At the r2SCAN meta-GGA level, SmCo2Si2 (space group I4/mmm) shows a first-neighbor distance r(Co–Si) of 2.26 Å and a first-neighbor distance r(Sm–Si) of 3.04 Å.
At the r2SCAN meta-GGA level, Zn6Hf2Y (space group P6/mmm, #191) shows a Zn–Zn nearest-neighbor distance of 2.41 Å, a first-neighbor distance r(Hf–Zn) of 2.96 Å and a first-neighbor distance r(Y–Zn) of 3.01 Å.
According to r2SCAN meta-GGA, RuSnLiO4 (space group Imma, #74) has a first-neighbor distance r(Li–O) of 1.97 Å, a first-neighbor distance r(Sn–O) of 2.06 Å and a first-neighbor distance r(Ru–O) of 2.07 Å.
According to r2SCAN meta-GGA, KCeVO5 (space group C2/c) has a first-neighbor distance r(V–O) of 1.71 Å, a first-neighbor distance r(Ce–O) of 2.10 Å and a first-neighbor distance r(K–O) of 2.61 Å.